compound & space group & system & functional & remark & result \\
\hline
the reaction SiH3CH3* → SiH2CH3* + H* on Cu(111) & - & - & optB88-vdW//rev-vdW-DF2 & the same calculation in rev-vdW-DF2 missed its lab check & activation barrier from the adsorbed reactant 0.09 eV; energy of the transition state relative to the gas-phase reactant -0.21 eV \\
reaction Ir(cyclo[CH2CHCHCHCHCH])(MeCp)* → Ir(MeCp)* + cyclo[CH2CHCHCHCHCH]* on Ir(211) & - & - & optB88-vdW//rev-vdW-DF2 & the same calculation in rev-vdW-DF2 missed its lab check; a pose with a barely broken bond is lower; an earlier saddle may be higher; the top lies below the separated reactants or products & activation barrier from the adsorbed reactant -0.04 eV \\
polar o-phase (Pca21) Hf0.5Zr0.5O2 (110) film with 10 layers of metal ions and vacuum on both sides & - & polar axis c, Hf and Zr in alternate planes, bare & r2SCAN+rVV10 & not checked against measurements; the k-mesh can miss a band edge & electron affinity (from the bulk band edge, mean of both faces) 1.58 eV \\
tetragonal (P42/nmc) HfO2 with Al on 3.12% of the cation sites, Gd on 3.12% of the cation sites and compensating vacancies on 1.56% of the O sites & - & stress-free, one quasi-random Hf30AlGdO63 cell & r2SCAN+rVV10 & the tetragonal cell is distorted, and is tetragonal only on average & volume per cation site 33.29 Å³ \\
Al_Ga point defect close to the interface of amorphous Al2O3 on amorphous InGa3Zn2O8 & - & 0.3 Å into the amorphous InGa3Zn2O8 from interface 1, at a site bonded to 4 O, Fermi level at the VBM of amorphous InGa3Zn2O8, against fcc Al and α-Ga & r²SCAN & one site in one model; not checked against measurements & formation energy (charge 0) -2.77 eV \\
TiF3 on the Al-terminated (110) surface of Al3Ti & - & - & RPBE//rev-vdW-DF2 & the same calculation in rev-vdW-DF2 missed its lab check & adsorption energy (negative if bound) -1.56 eV; formation energy (against Ti(s), HF(g) and H2(g)) -4.93 eV \\
isobutane adsorbed on hydroxylated α-Al2O3(0001), with 15.3 bridging OH per nm² & - & coverage 0.73 per nm², intact & r2SCAN+rVV10 & - & deformation energy of the surface 0.00 eV; deformation energy of the adsorbate 0.01 eV; interaction energy of the deformed adsorbate and surface -0.38 eV; nonlocal dispersion term of the adsorption energy -0.26 eV \\
CN* → C* + N* on Mo(111) & - & - & r2SCAN+rVV10//rev-vdW-DF2 & the same calculation in rev-vdW-DF2 missed its lab check & activation barrier from the adsorbed reactant 0.86 eV \\
reaction TaCp(CO)4* + H* → Ta(CO)4* + CpH* on Al-terminated Al3Ta(110) & - & - & harmonic transition-state theory on rev-vdW-DF2 & this method missed its lab check on barriers; the surface itself rearranges; only an estimate, as no saddle converged & log10 of the forward rate constant in s⁻¹ (200 °C, per site at unit coverages) -5.5; log10 of the forward rate constant in s⁻¹ (300 °C, per site at unit coverages) -2.1; log10 of the forward rate constant in s⁻¹ (400 °C, per site at unit coverages) 0.3; log10 of the backward rate constant in s⁻¹ (300 °C, per site at unit coverages) -9.9 \\
YSn2 & Cmcm, orthorhombic & r2SCAN structure, axes c < a < b & HSE06 + Boltzmann transport with a constant mean free path & the same calculation in r2SCAN missed its lab check; the mean Hall coefficient's sign depends on the scattering that is assumed & ordinary weak-field Hall coefficient at 295 K (negative if electron-like) (field along a) 0.529 ×10⁻¹⁰ m³/C; ordinary weak-field Hall coefficient at 295 K (negative if electron-like) (field along b) 0.543 ×10⁻¹⁰ m³/C; ordinary weak-field Hall coefficient at 295 K (negative if electron-like) (field along c) 0.596 ×10⁻¹⁰ m³/C; ordinary weak-field Hall coefficient at 295 K (negative if electron-like) (averaged over directions) 0.556 ×10⁻¹⁰ m³/C \\
isolated system of one neutral nitrogen atom and one neutral lutetium atom & - & lowest electronic state found, head-on collision, by centre-of-mass energy & scalar-relativistic CCSD(T) & not checked against measurements & distance of closest approach (at 100 eV) 0.844 Å; distance of closest approach (at 300 eV) 0.653 Å; distance of closest approach (at 1000 eV) 0.4533 Å; distance of closest approach (at 3000 eV) 0.3047 Å \\
the reaction PO* → O* + P* on Al/Rh-terminated RhAl(110) & - & - & harmonic transition-state theory on r2SCAN+rVV10//rev-vdW-DF2 & the same calculation in rev-vdW-DF2 missed its lab check on barriers & log10 of the forward rate constant in s⁻¹ (200 °C) 6.3; log10 of the forward rate constant in s⁻¹ (300 °C) 7.5; log10 of the forward rate constant in s⁻¹ (400 °C) 8.3; log10 of the backward rate constant in s⁻¹ (300 °C, per site at unit coverages) 6.2 \\